First-principles data

Crystal; Symmetry; Case; Theory; Remark; Result
Cu3Ni2; No. 166; (10-11)-oriented surface, 6.4 Å thick; GGA-PBEsol; -; "average distance from each atom to its closest neighbor 2.409 Å; slab thickness between the outermost nuclei 5.554 Å; shortest interatomic distance d_min 2.360 Å"
BiCdPSn; No. 160; (11-20)-oriented surface, 8.9 Å thick; GGA-PBE; -; "average distance from each atom to its closest neighbor 2.621 Å; slab thickness between the outermost nuclei 7.463 Å; shortest interatomic distance d_min 2.446 Å"
AgCuPtZn; No. 25; (110)-oriented surface, 6.7 Å thick; r²SCAN; -; "average distance from each atom to its closest neighbor 2.609 Å; slab thickness between the outermost nuclei 4.838 Å; shortest interatomic distance d_min 2.562 Å"
Fe2Y3; No. 176; -; GGA-PBEsol; -; "average distance from each atom to its closest neighbor 2.705 Å; unit-cell edge length c 4.140 Å; mean bond length at the Fe site for 2-fold coordination 2.491 Å"
C2MoSi; No. 160; (11-20)-oriented surface, 9.3 Å thick; GGA-PBE; -; "average distance from each atom to its closest neighbor 1.903 Å; slab thickness between the outermost nuclei 8.048 Å; shortest interatomic distance d_min 1.811 Å"
Hf3Zr; No. 187; (11-20)-oriented surface, 6.4 Å thick; GGA-PBE; -; "average distance from each atom to its closest neighbor 3.025 Å; slab thickness between the outermost nuclei 4.538 Å; shortest interatomic distance d_min 3.012 Å"
delta′-dititanium nitride; -; (110)-oriented surface, 7.3 Å thick; GGA-PBE; -; "average distance from each atom to its closest neighbor 2.006 Å; slab thickness between the outermost nuclei 5.782 Å; shortest interatomic distance d_min 1.928 Å"
AuSnY; -; (10-10) film, ≈8 Å thick, Sn → Ge substitution at the outermost Sn sites; GGA-PBE; -; "average distance from each atom to its closest neighbor 2.788 Å; thickness between the outermost atoms 6.692 Å; nearest-neighbor distance between a substituted site and the rest of the film 2.627 Å"
ZnZr2; No. 139; (100)-oriented surface, 4.9 Å thick; GGA-PBE; -; "average distance from each atom to its closest neighbor 2.934 Å; slab thickness between the outermost nuclei 3.500 Å; shortest interatomic distance d_min 2.932 Å"
PdZnAl4; I422; (100) surface, 9.3 Å film; GGA-PBE; -; "average distance from each atom to its closest neighbor 2.541 Å; slab thickness between the outermost nuclei 7.252 Å; shortest interatomic distance d_min 2.507 Å"
NiIn2; I4/mcm; (101) surface, 8.4 Å film; GGA-PBE; -; "average distance from each atom to its closest neighbor 2.640 Å; slab thickness between the outermost nuclei 7.089 Å; shortest interatomic distance d_min 2.593 Å"
Ta2O5 (tantalum pentoxide); No. 59; (010)-oriented surface, 6.6 Å thick; GGA-PBE; -; "average distance from each atom to its closest neighbor 1.939 Å; slab thickness between the outermost nuclei 4.564 Å; shortest interatomic distance d_min 1.892 Å"
Ag3As (silver arsenide); No. 194; (0001)-oriented surface, 7.2 Å thick; GGA-PBE; -; "average distance from each atom to its closest neighbor 2.923 Å; slab thickness between the outermost nuclei 4.912 Å; shortest interatomic distance d_min 2.887 Å"
CoNiB2; Amm2; (010) surface, 8.6 Å film; GGA-PBEsol; -; "average distance from each atom to its closest neighbor 1.915 Å; slab thickness between the outermost nuclei 7.092 Å; shortest interatomic distance d_min 1.747 Å"
hexagonal lanthanum oxide; -; (0001)-oriented surface, 18.1 Å thick; r²SCAN; -; "average distance from each atom to its closest neighbor 2.431 Å; slab thickness between the outermost nuclei 16.48 Å; shortest interatomic distance d_min 2.349 Å"
C4Si3Ti; No. 156; (11-20)-oriented surface, 7.8 Å thick; r²SCAN; -; "average distance from each atom to its closest neighbor 1.849 Å; slab thickness between the outermost nuclei 6.633 Å; shortest interatomic distance d_min 1.755 Å"
Hf5N6Zr; No. 12; (100)-oriented surface, 14.5 Å thick; GGA-PBE; -; "average distance from each atom to its closest neighbor 2.220 Å; slab thickness between the outermost nuclei 12.78 Å; shortest interatomic distance d_min 2.117 Å"
MnNiSeTe; No. 156; (11-20)-oriented surface, 3.9 Å thick; GGA-PBE; doubtful; "average distance from each atom to its closest neighbor 2.465 Å; slab thickness between the outermost nuclei 2.777 Å; shortest interatomic distance d_min 2.394 Å"
Ag2AlInSe4; No. 82; (100)-oriented surface, 15.0 Å thick; GGA-PBEsol; -; "average distance from each atom to its closest neighbor 2.454 Å; slab thickness between the outermost nuclei 15.37 Å; shortest interatomic distance d_min 2.275 Å"
In (indium); No. 166; (0001)-oriented surface, 9.8 Å thick; GGA-PBE; -; "average distance from each atom to its closest neighbor 3.289 Å; slab thickness between the outermost nuclei 7.780 Å; shortest interatomic distance d_min 3.251 Å"
AlLi2O4V; -; (100) film, roughly 10 angstroms thick, using the ordered phase's crystallographic axes, outermost vanadium atoms replaced by chromium; GGA-PBEsol; -; "average distance from each atom to its closest neighbor 1.853 Å; thickness between the outermost atoms 8.549 Å; nearest-neighbor distance between a substituted site and the rest of the film 1.874 Å"
AgNi; No. 221; (110)-oriented surface, 8.5 Å thick; GGA-PBEsol; -; "average distance from each atom to its closest neighbor 2.564 Å; slab thickness between the outermost nuclei 6.979 Å; shortest interatomic distance d_min 2.556 Å"
fcc platinum; -; (110)-oriented surface, 6.9 Å thick; GGA-PBEsol; -; "average distance from each atom to its closest neighbor 2.644 Å; slab thickness between the outermost nuclei 5.260 Å; shortest interatomic distance d_min 2.630 Å"
SnGeSe2; R3m; (11-20) surface, 4.1 Å film; GGA-PBE; -; "average distance from each atom to its closest neighbor 2.655 Å; slab thickness between the outermost nuclei 2.088 Å; shortest interatomic distance d_min 2.605 Å"
theta-tantalum nitride; -; (11-20)-oriented surface, 4.4 Å thick; GGA-PBEsol; -; "average distance from each atom to its closest neighbor 2.103 Å; slab thickness between the outermost nuclei 2.764 Å; shortest interatomic distance d_min 2.060 Å"
2H-lanthanum dibromide; -; sheet, 2-layer; PBE+D3(BJ); -; "average distance from each atom to its closest neighbor 3.037 Å; thickness between the outermost atoms 10.73 Å; average interlayer distance d 6.881 Å"
rock-salt lead telluride; No. 225; (001)-oriented surface, 9.7 Å thick; GGA-PBEsol; -; "average distance from each atom to its closest neighbor 3.131 Å; slab thickness between the outermost nuclei 6.367 Å; shortest interatomic distance d_min 3.079 Å"
Co2Pd; No. 164; (10-10)-oriented surface, 6.8 Å thick; GGA-PBE; -; "average distance from each atom to its closest neighbor 2.427 Å; slab thickness between the outermost nuclei 5.417 Å; shortest interatomic distance d_min 2.309 Å"
wurtzite ZnS; P63mc; (10-10) surface, 9.8 Å film; r²SCAN; -; "average distance from each atom to its closest neighbor 2.273 Å; slab thickness between the outermost nuclei 8.018 Å; shortest interatomic distance d_min 2.204 Å"
AlGaP2; No. 156; (11-20)-oriented surface, 7.6 Å thick; LDA; -; "average distance from each atom to its closest neighbor 2.303 Å; slab thickness between the outermost nuclei 6.136 Å; shortest interatomic distance d_min 2.275 Å"
In2PSb; No. 166; (11-20)-oriented surface, 8.0 Å thick; GGA-PBE; -; "average distance from each atom to its closest neighbor 2.760 Å; slab thickness between the outermost nuclei 6.337 Å; shortest interatomic distance d_min 2.573 Å"
CoFeNi2; No. 47; (110)-oriented surface, 8.0 Å thick; GGA-PBEsol; -; "average distance from each atom to its closest neighbor 2.394 Å; slab thickness between the outermost nuclei 6.131 Å; shortest interatomic distance d_min 2.384 Å"